DFT results

N3H in Cc; r2SCAN+rVV10; shear modulus G 7 GPa; modulus of elasticity 17 GPa